At the DFT-HSE06 level, the (100) ScZrSi surface (P4/nmm, #129) (12.0 Å film) shows a work function of 3.36 eV. At the r2SCAN+SOC level, the (101) surface of TaMoN (P4/nmm) (11.4 Å film) shows a work function of 4.65 eV. According to HISS, the (100) surface of YCo2Si2 (I4/mmm) (9.6 Å film) has a work function of 4.20 eV. According to DFT-PBEsol, the (11-20) BaPdGe2 surface (R-3m, #166) (4.3 Å film) has a work function of 3.23 eV. According to optB88-vdW, the (101) surface of PtTe (P42/mmc) (13.6 Å film) has a work function of 4.95 eV. At the DFT-PBEsol level, a (100) film of La3GeN (about 10 Å thick (on the ordered crystal's own axes), with Ce for the outermost La) shows a work function of 2.22 eV. At the DFT-PBEsol level, the (010) surface of In3BiTe (P21/m) (4.7 Å film) (remark: doubtful) shows a work function of 4.17 eV. According to r2SCAN+D3(BJ)-ATM, the (10-11) surface of Rh3Al4 (R-3m) (10.7 Å film) has a work function of 4.17 eV. At the HSE12s level, the (010) La3SnSb2 surface (Immm, #71) (9.7 Å film) shows a work function of 4.11 eV. According to MVS, the (100) surface of LaPt2B2C (I4/mmm) (5.8 Å film) has a work function of 3.91 eV. At the vdW-DF level, the (001) surface of Ag4Cu (C2/c) (9.2 Å film) shows a work function of 4.41 eV. According to DFT-r2SCAN, the (001) BaInSb surface (Pnma, #62) (9.9 Å film) (remark: doubtful) has a work function of 3.53 eV. At the DFT-r2SCAN level, the (10-11) Hf4C3 surface (R-3m, #166) (8.5 Å film) shows a work function of 4.28 eV. At the DFT-PBEsol level, a thin (10-10)-oriented layer of Mg3La3PdIn2 (about 13 Å thick (on the ordered crystal's own axes), with Sn for the outermost In) shows a work function of 3.02 eV. According to DFT-r2SCAN, the (10-10) Zr2N surface (P-3m1, #164) (8.5 Å film) has a work function of 3.24 eV. According to DFT-HSE06, the (10-10) ScPd2Ga surface (P6_3/mmc, #194) (7.4 Å film) has a work function of 3.91 eV. At the HSE03 level, the (100) Pd4Au5 surface (I4/mmm, #139) (17.0 Å film) shows a work function of 4.90 eV. At the DFT-r2SCAN level, a thin (110)-oriented layer of Hf3MoRu2 (about 11 Å thick, with Co for the outermost Ru) shows a work function of 4.17 eV. According to HSE12s, the (100) CaRuCoAs2 surface (I-4m2, #119) (7.9 Å film) has a work function of 4.27 eV. According to DFT (LDA), a thin (001)-oriented layer of WMoIrAg (about 10 Å thick (on the ordered crystal's own axes)) has a work function of 4.56 eV. At the DFT-r2SCAN level, the (101) CaLa2Cu2O6 surface (I4/mmm, #139) (3.7 Å film) shows a work function of 4.92 eV. At the DFT-PBEsol level, a (100) slab of Pr2CuO4 (praseodymium cuprate) (I4/mmm, #139) (9.8 Å film) shows a work function of 3.24 eV. At the DFT-PBEsol level, the (100) Mg5Sb surface (Cmmm, #65) (6.6 Å film) shows a work function of 3.83 eV. At the DFT-r2SCAN level, the (001) RuAsSe surface (P2_1/c, #14) (5.7 Å film) shows a work function of 5.10 eV. At the DFT-HSE06 level, a thin (010)-oriented layer of Sc2PtPdGa4 (about 8 Å thick (on the ordered crystal's own axes)) (remark: doubtful: this k-mesh is coarse for a metal) shows a work function of 4.37 eV. At the DFT-PBEsol level, the (11-20) surface of Sc3Zn2Ga (P-3m1) (9.3 Å film) shows a work function of 3.90 eV. According to DFT (LDA), the (11-20) 3R-calcium digermanide surface (9.9 Å film) has a work function of 3.86 eV. At the HSE03 level, the (10-10) PdPtGe surface (P6_3mc, #186) (14.2 Å film) shows a work function of 4.69 eV. According to MS-B86bl, the (11-20) surface of SrIrZn2 (R-3m) (6.4 Å film) (remark: doubtful: the cell's symmetry or starting geometry may have kept it from a lower structure) has a work function of 3.42 eV. According to DFT-r2SCAN, the (110) YAlC surface (Cmcm, #63) (9.7 Å film) has a work function of 3.17 eV. At the HSE03 level, the (110) MnCo5 surface (P4/mmm, #123) (6.9 Å film) shows a work function of 4.07 eV. At the DFT (LDA) level, the (10-10) Pt3Sn surface (P6_3/mmc, #194) (9.8 Å film) shows a work function of 4.95 eV.